Computed values

Be2GeTe4 (P-42c), (210) slab / r²SCAN+rVV10 / surface energy γ 0.6 J m-2
K3RhHfSb3F24 (Pmm2) / DFT (r2SCAN) (remark: the magnetic order is undecided) / net spin moment 0.1 Bohr magnetons per atom
CuAu7(SeO3)8 (P1) / optB86b-vdW / net spin moment 0.0 Bohr magnetons per atom
K2MgSnSe4 (I-42m) / r²SCAN+rVV10, with faces that a learned potential relaxed and DFT didn't / nanoparticle formation energy ΔEf at a size of 5 nm, using slab models relaxed only with a machine-learned interatomic potential -1.088 eV per atom
Ba9Ni4Sn5O27 (Cm) / hybrid DFT (HSE06) / calculated band gap Eg 3.3 eV
HgC12F23 (P-1) / hybrid DFT (HSE06) / calculated band gap with SOC 5.12 eV
BaPtAl (P213) / DFT (r2SCAN) / formation enthalpy -0.9 eV per atom
Ti3NbTc4 (I4/mmm), (112) slab / DFT (r2SCAN) / work function φ 4.0 eV
Ni3Pd2Ga10 (R-3m) / DFT (r2SCAN) / net spin moment 0.0 Bohr magnetons per atom
GaVO4 (gallium vanadate) (Cmcm) / hybrid DFT (HSE06) / calculated minimum direct energy gap 4.99 eV / mass density 4.44 g/cm³ / energy relative to competing phases 9 meV atom⁻¹
Li3TaSe4 (I-43m), (310) slab / DFT (r2SCAN) / surface energy γ 0.3 J m-2
MgV2O4(OH)2 (Pnma) / DFT (r2SCAN) / B0 99 GPa
Cr2GeSb4O13 (Cc) / r²SCAN+U / largest atomic magnetic moment 2.33 μ_B / μ0M 0.13 T / magnitude of the spin polarisation P at the Fermi energy 86 % / lowest energy among non-FM spin configurations, referenced to FM -8.2 meV per magnetic atom
CuBS2 (Pna21), H interstitial (H_i) / the study of a defect (r²SCAN+rVV10, against HSE06's band edges) / defect formation energy for a midgap Fermi level, minimized over the allowed atomic chemical potentials 1.53 eV / formation energy of H_i⁺ at the VBM 1.07 eV
Ca2Cd2As2S (R-3m) / r²SCAN+rVV10 / mass density 4.88 g/cm³ / energy relative to competing phases 31 meV atom⁻¹ / cohesion energy 3.54 eV per atom
Mg8Mo16O31N (P1) / r²SCAN+U / calculated band gap with SOC 1.26 eV
ZrTe2O8 (P2/c), interstitial K / r²SCAN, against HSE06's band edges / donor level below the CBM 1.11 eV / distance of the deepest charge transition level from the closer band edge 1.11 eV
UB6O12 (Pc) / DFT (r2SCAN) / volume per atom 13 A^3/atom
TiCuGaGe (Pmmm) / DFT (r2SCAN) / net spin moment 0.0 Bohr magnetons per atom
V48Ga15BC16 (Pmm2) / DFT (r2SCAN) / volume per atom 12 A^3/atom
Ta2Co2GaSb (I-42d), (213) slab, spin-unpolarized / r²SCAN+rVV10 (remark: may be polar) / surface energy γ 2.8 J m-2
SrBeF4 (strontium fluoroberyllate) (P21/c), (001) slab / DFT (r2SCAN) / surface energy γ 0.5 J m-2
WReON3H2 (Pm) / r²SCAN+rVV10 / G-modulus 55 GPa / Young's modulus 147 GPa
AuAlS2 (P63/mmc), (11-20) slab / DFT (r2SCAN) / VBM depth below vacuum 6.2 eV